Simulation summary

r2SCAN+rVV10 run on SrZrGeO5 (C2/c, No. 15) finished: K_0 = 110 GPa